Computed values

α-In₂Se₃-type monolayer of AlInSSe₂ with Se-Al-S-In-Se stacking from the bottom, the polar form is the one with its fourfold metal below, in the reversed form with its fourfold metal above, on the polar form's lattice
functional: DFT-PBEsol
remark: not checked against measurements
relative energy (polar phase set to zero): 168.60 meV per 5-atom cell
electrostatic potential difference (top vacuum minus bottom vacuum): 1.641 V